DFT results

AlGa₇N₆P₂ (P3m1, No. 156), neutral aluminum interstitial (Alᵢ), 48 atoms/cell; DFT-r2SCAN; density of states within about 0.4 eV of the Fermi level 0.068 states/eV per atom
AsGaPt₅ (P4/mmm, No. 123), substitutional tin impurity at the arsenic site (Sn_As), substituted fraction x = 1/4; r2SCAN+D3(BJ)-ATM; density of states within about 0.4 eV of the Fermi level 0.283 states/eV per atom